DFT results

A substitutional Ru atom in α-Ti (sublattice concentration 1/36) was studied in GGA-PBEsol, where its electronic DOS in a window of about ±0.4 eV centered on the Fermi energy equals 1.335 states/eV per atom.
Within r²SCAN, an As atom occupying a N lattice site in MgZr3N in Pmmm (sublattice concentration 1/6) is found to have an electronic DOS in a window of about ±0.4 eV centered on the Fermi energy of 0.643 states/eV per atom.
The (100) surface of BeZn2Te3 in Imm2 (8.4 Å film) was studied in HSE12, where its valence band maximum below the vacuum level equals 5.93 eV.
a (110)-oriented WTiO4 surface in Pmc21 (3.6 Å thin film) was studied in HSE12s+SOC (remark: doubtful: this k-mesh is coarse for a metal), where its valence band maximum below the vacuum level equals 5.41 eV.